Calculated properties

- [WO₂(C₂HO₄)(C₂H₂O₄)(OH)(H₂O)] species in an aqueous medium, distorted octahedral, singlet, ligand bound by 2 carboxyl O, protonated at carboxyl O ×3; ligand, in any protonation state: oxalate: ωB97M-V/SMD//B3LYP-D4 with no outer waters q_IAO(most positive H) 0.447 e
- low-density non-crystalline InGaZnO₄ (mass density 5.24 g/cm³), Zn atom (bonded to 4 O; 3.10 Å from the defect) at interstitial H (charge -1; as H on metal; nearest metals Ga at 1.6 Å, Zn at 3.1 Å, Zn at 3.2 Å, Ga at 3.2 Å and Zn at 3.3 Å): DFT (r2SCAN) (remark: such values missed their lab check; a learned potential made the glass; usually not the lowest form at this charge; the sign means little, as η is near 1) C_Q(⁶⁷Zn) 18.7 MHz, EFG tensor asymmetry 0.94
- reaction HBr* → Br* + H* on Si/Ti-terminated C54-TiSi2(131) (axes a < b < c): optB88-vdW//rev-vdW-DF2 (remark: the same calculation in rev-vdW-DF2 missed its lab check; the saddle is mainly another motion than the bond's breaking) activation energy (Ea) relative to the adsorbed reactant state 0.03 eV, apparent activation barrier, referenced to the gas-phase reactant -0.21 eV
- vapor-phase SiH₂Cl₂ addition to RuO₄ producing RuO₃(SiH₂ClO)Cl: transition-state theory with Eckart tunneling on PBE0-D3(BJ)//ωB97X-D3(BJ) (remark: not checked against measurements; may be far slower at low pressure) log₁₀ of the second-order rate constant (cm³ molecule⁻¹ s⁻¹) in the infinite-pressure limit at 100 °C -29.6, log₁₀ of the second-order rate constant (cm³ molecule⁻¹ s⁻¹) in the infinite-pressure limit at 200 °C -26.3, log₁₀ of the second-order rate constant (cm³ molecule⁻¹ s⁻¹) in the infinite-pressure limit at 300 °C -24.1, log₁₀ of the second-order rate constant (cm³ molecule⁻¹ s⁻¹) in the infinite-pressure limit at 400 °C -22.5
- OsAl in Pm3̄m, no. 221, Cl substitutional on Os: r²SCAN + defect scattering theory (remark: not checked against measurements; spin-orbit coupling would change it) Δρ0/c in the dilute limit 12.0 μΩ cm per at.%
- β-Si₃N₄, complex of a Si-on-N antisite and a H interstitial, charge -1, spin 1/2, on the N site with 3 Si at a mean 1.74 Å, about C1 symmetry, nucleus: N with 3 Si at 1.71 to 1.77 Å, 3.26 Å from the atom with the most spin: DD-PBE0 on HSE06 geometries (remark: this charge is never the stable one) a_iso(¹⁴N) 14.3 MHz, ¹⁴N dipolar HFCC A_dip (A∥ = A_iso + 2A_dip) 1.19 MHz, ¹⁴N quadrupole coupling constant e²qQ/h -2.12 MHz, Voronoi spin population of the atom 0.032 electrons
- bare α-Al2O3(0001), ordered monolayer of the amine C6H7N (R-NH2 → RNH2*, R = phenyl), 3.41 molecules per nm², 2 per cell: rev-vdW-DF2 (remark: this kind of calculation missed its lab check) molecular layer thickness, taken as the vertical distance from the uncoated surface's top atom to the layer's top atom, H not counted 5.0 angstrom
- hexagonal GaN, Zn interstitial, net charge +2 e: DFT (PBEsol) d(Zn–N) for the 4th–6th nearest N atoms 2.55 angstrom, radial spring constant between zinc and the 4th to 6th closest nitrogen atoms -0.3 eV/Å²
- an adlayer of NH3 on Ni-terminated δ-Ni2Si(100) (axes b < a < c), 1.05 nm² cell: rev-vdW-DF2 WF at 1.0 per nm² 3.91 eV, mean Bader partial charge summed over each adsorbate, at 1.0 adsorbates per square nanometer 0.14 e, WF at 1.9 per nm² 3.06 eV, mean Bader partial charge summed over each adsorbate, at 1.9 adsorbates per square nanometer 0.12 e, WF at 2.9 per nm² 2.52 eV, mean Bader partial charge summed over each adsorbate, at 2.9 adsorbates per square nanometer 0.09 e
- the aqueous cleavage of the Si-N bond of Si(NH2)2F-NHSiH3 (a cluster model of silicon nitride) by two HF, 3 further explicit waters, etchant at 1 mol/L, its parts already together, associative path: ωB97M-V/SMD//B3LYP-D4 (remark: this method missed its lab check; the change with temperature is unreliable; probably overstates the barrier, as another protonated group would leave first; ωB97M-V's Si-N barriers are far below those from measured etch rates) ΔG‡ at 80 °C (maximum rise in G from the reactants or any prior minimum) 52.3 kJ/mol, base-10 logarithm of the per-bond Eyring rate in s⁻¹ at 80 °C and a pre-associated etchant concentration of 1 mol L⁻¹ 5.1
- gaseous BMe2(OSiMe3), name: dimethyl(trimethylsiloxy)borane: binary-encounter-Bethe (BEB) theory on Hartree-Fock orbitals with an ωB97M-V threshold (remark: not checked against measurements) total electron ionization cross section at 70 eV 20.3 Å², total electron ionization cross section at 100 eV 19.8 Å², total electron ionization cross section at 200 eV 15.7 Å², total electron ionization cross section at 500 eV 9.22 Å², total electron ionization cross section at 1000 eV 5.58 Å²
- gas-phase reaction Ru(C6H6)(C4H6) → Ru(C6H6) + butadiene, C4H6: butadiene: r²SCAN-D4//PBE0-D3(BJ) (remark: not checked against measurements) reaction enthalpy for bond cleavage at 298 K 356.9 kJ/mol